Computed values

We ran a mean-field microkinetic model on RPBE//rev-vdW-DF2 (worse than guessing on published processes) on thermal ALD of W on W(110) from WH2Cp2, then O2, then CH3OH (doses: 10 Pa for 2 s then 100 Pa for 10 s then 100 Pa for 10 s, with 5 s purges) (remark: this model missed its lab check; the precursor already loosens a ligand as it lands; the model has no sink for the precursor's carbon, so any that stays limits growth; saturation is unsure, as dense layers rebuild the surface; no growth of W, with solid WO3 favoured; that may be false, as this functional puts deposition too far uphill) and found that its net W atom uptake per ALD cycle at 100 °C is 0.00 atoms/nm².